First-principles data

According to PBEsol, tetragonal (P42/nmc) ZrO2 with Gd on 6.25% of the cation sites and compensating vacancies on 1.56% of the O sites (stress-free, one quasi-random Zr30Gd2O63 cell) (remark: the same calculation in r2SCAN+rVV10 missed its lab check) has a ΔE relative to the polar Pca2_1 phase of -2.2 meV per formula unit.

According to LAK on r2SCAN geometries, an O atom (neighbours Zn at 1.92 Å (which has 3 O), Zn at 1.93 Å (4 O), Zn at 1.94 Å (5 O), Zn at 2.19 Å (5 O); 3.39 Å from the defect) at an O vacancy (charge +1; the missing O was bonded to 1 In, 1 Ga and 2 Zn; nearest metals Ga at 1.6 Å, Zn at 2.1 Å, In at 2.3 Å, Zn at 2.7 Å and Ga at 3.4 Å) in amorphous phase of InGaZnO4 (270 K/ps quench) (remark: a learned potential made the glass; the structure isn't a minimum in HSE06; this form is never the stable one in HSE06) has a s contribution to the local spin moment in the PAW sphere of 0.003 electrons and an on-site p spin magnetisation within the PAW radius of 0.054 electrons.